Calculated properties

BiSb3SeS2Te3 (Cm) by r2SCAN+D4 (remark: doubtful: it includes the strain energy of another functional's geometry) -> E_mix (ref. BiSb3Se3Te3 and BiSb3S3Te3, both R3m) -0.849 meV/atom